DFT results

When Co(Me-amd) adsorbed on Al/Co-terminated CoAl(110) (Me-amd: N,N'-dimethylacetamidinate) is calculated with rev-vdW-DF2, the d(Co–N) in the adsorbate is 1.93 Å.
We ran ωB97M-V//ωB97X-D3(BJ) on the gas-phase dissociation Rh(CO)(PMe3)⁺ → Rh(CO)⁺ + PMe3 (remark: not checked against measurements) and found that its fragmentation energy at 0 K is 3.22 eV.
When the reactant complex of the gas-phase ligand exchange MoH2Cp2 + BCl3 → MoHCp2Cl + BHCl2 (singlet state) is calculated with ωB97X-D3(BJ), the Mo–H distance (bond broken in the reaction) is 1.79 Å, the Mayer bond order of the Mo–H bond broken in the reaction is 0.45, the B–Cl distance (bond broken in the reaction) is 1.83 Å, the Mayer bond order of the B–Cl bond broken in the reaction is 1.12, the distance between the Mo and Cl atoms that become bonded in the reaction is 3.71 Å and the Mo-Cl Mayer bond order (bond formed by the reaction) is 0.03.
We ran DFT (PBEsol) on Al,Y-codoped polar orthorhombic (Pca2_1) ZrO$_2$ with Al on 3.12% and Y on 3.12% of the cation sites and compensating vacancies on 1.56% of the O sites (zero pressure, one Zr$_{30}$AlYO$_{63}$ SQS) (remark: not checked against measurements) and found that its one third of the trace of the optical dielectric tensor is 5.38.
When polar orthorhombic (Pca21) Hf0.5Zr0.5O2 ((111) film at -1% biaxial strain, one quasi-random Hf16Zr16O64 cell, uniform polarization reversal with the polar and spacer layers swapping roles) is calculated with r²SCAN+rVV10 (remark: not checked against measurements), the ferroelectric switching energy barrier is 59.8 meV per formula unit, the spontaneous polarization P$_s$ (half the switched charge along c) is 55.8 μC/cm2 and the out-of-plane spontaneous polarization is 32.9 μC/cm2.
When the reaction Ru(EtCp)(dmpd)* → Ru(dmpd)* + (EtCp)* on Ru(0001) precovered with 0.6 (EtCp) per nm² (1.59 nm² cell, dmpd: 2,4-dimethylpentadienyl) is calculated with rev-vdW-DF2 (remark: DFT didn't follow the whole path; the saddle is mainly another motion than the bond's breaking), the Ru-C bond length in the transition state (breaking bond) is 2.16 Å, the imaginary frequency of the transition state (magnitude, rigid slab) is 51 1/cm, the transition-state net Bader charge of the adsorbate is -0.16 e and the zero-point energy correction to the forward activation energy is -0.13 eV.
We ran r²SCAN+rVV10//rev-vdW-DF2 on the elementary step Mo(OH)* → MoO* + H* on β-Mo$_2$N(001) (Mo/N termination) (remark: this method puts whole depositions too far uphill) and found that its ΔE$_{rxn}$ (species adsorbed separately) is -0.37 eV.
We ran transition-state theory on HSE06-D3(BJ)//r²SCAN+rVV10 on the reaction Ru(tmm)(CO)3 → Ru(tmm)(CO)2* + CO (Ru(tmm)(CO)3 = tricarbonyl(trimethylenemethane)ruthenium) at a full inhibitor layer of trichloro(propyl)silane (bound by Si(nPr)Cl3 + H* → SiC3H7Cl2* + HCl; 2.6 per nm²) on amorphous Si$_3$N$_4$ film surface with NH$_2$ and NH site densities of 4.3 and 4.3 nm⁻², respectively (1.16 nm² periodic slab, gas held at 10 Pa) (remark: not checked against measurements; a higher saddle may lie on the way; from a constrained structure, not a true saddle; its edge-sharing tetrahedra may be unusually reactive; one patch of a glass that a learned potential made; the slab has a lower form; with estimated vibrations) and found that its Arrhenius activation energy of the reaction from the adsorbed state at 250 °C is 2.51 eV, its common logarithm of the forward reaction rate coefficient (per second, from the adsorbed state) at 250 °C is -10.7, its log10 of the backward rate constant (s⁻¹) at 250 °C is 5.6 and its decadic logarithm of the reaction probability per incident molecule at 250 °C is -23.2.